Tricarbonyl(trimethylenemethane)ruthenium adsorbed on a full inhibitor layer of 1-hexene (bound by BuCHCH2 → C6H11* + ½ H2; 4.4 per nm²) on pristine Ru(0001) (1.57 nm² cell) was studied in transition-state theory on optB88-vdW//r2SCAN+rVV10 (remark: not checked against measurements; with estimated vibrations), where its log10 of the rate constant of molecular desorption in s⁻¹ (150 °C) equals 10.2, its log10 of the rate constant of molecular desorption in s⁻¹ (250 °C) equals 11.6 and its log10 of the rate constant of molecular desorption in s⁻¹ (350 °C) equals 12.6.

Within transition-state theory on optB88-vdW//r2SCAN+rVV10, bis(ethylcyclopentadienyl)ruthenium adsorbed on a full inhibitor layer of butanethiol (bound by BuSH → C4H9S* + ½ H2; 6.5 per nm²) on bare NiAl(110) (0.92 nm² cell) (remark: not checked against measurements; crowded by its periodic images; with estimated vibrations) is found to have a log10 of the rate constant of molecular desorption in s⁻¹ (150 °C) of 8.1, a log10 of the rate constant of molecular desorption in s⁻¹ (250 °C) of 10.0 and a log10 of the rate constant of molecular desorption in s⁻¹ (350 °C) of 11.3.